Computed values

We ran r2SCAN+rVV10 on a surface Ir atom (bonded to H and 9 Ir; 0.1 Å above the adsorbate-free surface's top heavy atom) beside reacted HCl (split into Cl (on Ir) and H (on Ir)) on uncovered (111) face of iridium (coverage 0.98 × 10¹⁴ cm⁻²) (remark: other products may be lower) and found that its r(Ir-H) is 1.59 Å, its minimum bond distance r_min(Ir–Ir) is 2.70 Å and its length of the longest iridium–iridium bond is 2.74 Å.